Simulation summary

According to PBEsol, a Zr(Ti) center (site 3 of 3) in MgTi₅N₆ (C2/m, No. 12) (1 in 15) has a substitution energy E_sub of 0.47 eV.

At the PBEsol level, Pb substituting for Ge in ScGe (Pnma) (12.5% Pb) shows a DOS within ~0.4 eV of E_F of 0.520 states/eV per atom.

At the HSE06 level, a (110) slab of RhGa₄ (P4̄2₁c, No. 114) (10.5 Å film) shows a work function Φ of 4.46 eV.

According to GAM, MgSn₄Se₅ (C2/m, No. 12) has a DOS within ~0.4 eV of E_F of 0.057 states/eV per atom.

According to HSEsol, a neutral B interstitial in MgCu9In2 (C2/m) (36-atom cell) has a DOS within ~0.4 eV of E_F of 0.271 states/eV per atom.

At the r²SCAN level, CoCr₂Te₄ (C2/m, No. 12) shows a DOS within ~0.2 eV of E_F of 0.319 states/eV per atom, a spin polarization near the Fermi level of 23.49 % and a highest spin moment of any atom of 3.339 Bohr magnetons.

At the SCAN level, Zr3S2Se4 (P3m1) (remark: doubtful: it includes the strain energy of another functional's geometry) shows an E_form of -1.62 eV per atom.

According to BEEF-vdW, Sb substituting for Te (site 1 of 2) in Cd6SSe3Te2 (Pm) (1 in 8) (remark: doubtful: it includes the strain energy of another functional's geometry) has a substitution energy E_sub of 1.50 eV.

According to HSE06, Ca2ZnNBi (P21/m) has a mean atomic volume of 22.8 A^3/atom.

At the PBEsol level, La₃As₂S (P3̄m1, No. 164) shows a mean atomic volume of 27.2 A^3/atom.

According to PBEsol, an As(Ge) center in β-molybdenum digermanide (I4/mmm, No. 139) (1 in 18) has a DOS within ~0.4 eV of E_F of 0.264 states/eV per atom.

At the mBEEF level, MoWOsTe₄ (P1̄, No. 2) shows a harmonic mean of the directional hole effective masses of 0.518 m_0.

According to PBEsol, a (101̄0) slab of Ba₆PtNi (P3̄1c, No. 163) (13.2 Å film) has a surface energy per unit area of 0.44 J/m2.

At the r²SCAN level, a (010) slab of FeNiSe₄ (P2₁/c, No. 14) (11.6 Å film) (remark: doubtful) shows a magnetic moment per atom of 0.18 μB/atom.

According to r2SCAN+SOC, a neutral Mg vacancy in Mg2Ga3AlO8 (C2/m) (28-atom cell) has a net μ_spin per cell of 2 Bohr magnetons, a highest spin moment of any atom of 0.374 Bohr magnetons and a largest orbital moment magnitude on any atom of 0.003 Bohr magnetons.

According to r²SCAN, a neutral Al vacancy (9-fold site) in Ta5Al3 (Fmmm) (32-atom cell) has a DOS within ~0.4 eV of E_F of 0.508 states/eV per atom.

At the r²SCAN level, a (110) slab of Sr₅AgZn₄ (P4/mmm, No. 123) (10.7 Å film) shows a surface energy per unit area of 0.57 J/m2.

At the LDA level, a neutral I vacancy (site 1 of 3) in Mg2BrI3 (Pm) (24-atom cell, from the pure elements) (remark: doubtful: it includes the strain energy of another functional's geometry) shows an energy of formation of 3.89 eV.

At the MGGAC level, BaMn₂As₂O (P4/mmm, No. 123) shows a DOS within ~0.4 eV of E_F of 0.365 states/eV per atom and a highest spin moment of any atom of 3.891 Bohr magnetons.

At the HSE06 level, TaNbC (P3m1, No. 156) (remark: doubtful) shows an average band velocity magnitude at E_F of 4.422 10⁵ m/s.

At the rVV10 level, a sheet of MoTe2 (P63mc) (1 layer) shows a cleavage energy of 0.43 J/m2.

According to PBEsol, a neutral N interstitial in NbTi5Si6 (Immm) (24-atom cell, from the pure elements) has an energy of formation of -0.26 eV.

At the HSE06 level, Pb substituting for In (9-fold site) in AgIn5 (I4/mcm) (1 in 20) shows a DOS within ~0.4 eV of E_F of 0.385 states/eV per atom.

At the r2SCAN+D3(BJ)+SOC level, a neutral V(Ca) center in Ca₂SnBi₄ (I4/mmm, No. 139) (28-atom cell, from the pure elements) (remark: doubtful: it includes the strain energy of another functional's geometry) shows an energy of formation of 2.33 eV.

According to HSE12, Sc₂CoGa (P4/mmm, No. 123) has a DOS within ~0.4 eV of E_F of 0.305 states/eV per atom, a spin polarization near the Fermi level of 23.34 % and a highest spin moment of any atom of 1.813 Bohr magnetons.

According to mBEEF, a (101̄0) slab of In₃P₂As (P6₃mc, No. 186) (7.3 Å film) (remark: doubtful: it includes the strain energy of another functional's geometry) has a surface energy per unit area of 0.51 J/m2.

According to r²SCAN, a Sn(Tl) center in Y₃Tl (R3̄m, No. 166) (under +0.75% of biaxial strain in the (111) plane, 1 in 9) has a substitution energy E_sub of -0.87 eV.

At the r2SCAN+rVV10 level, CdSnAsSb (Cc, No. 9) (remark: doubtful: it includes the strain energy of another functional's geometry) shows an E_form of -0.11 eV per atom.

At the BEEF-vdW level, a neutral La vacancy in La2Cu3MnGe4 (P-4m2) (30-atom cell) shows a DOS within ~0.4 eV of E_F of 0.452 states/eV per atom, a spin polarization near the Fermi level of 8.29 %, a net μ_spin per cell of 10.53 Bohr magnetons and a highest spin moment of any atom of 3.491 Bohr magnetons.

According to HISS, AgCu8In3 (P3m1) has a DOS within ~0.4 eV of E_F of 0.231 states/eV per atom.

According to HISS, a neutral V(In) center (site 2 of 8) in In₈N₅P₃ (Pm, No. 6) (32-atom cell) (remark: doubtful: a label or description may not fit the structure that was computed) has a DOS within ~0.4 eV of E_F of 0.083 states/eV per atom.

At the WC level, a neutral V(Ag) center (site 4 of 6) in Ag₁₅In₄Sb (P4/mmm, No. 123) (40-atom cell) shows a DOS within ~0.4 eV of E_F of 0.312 states/eV per atom.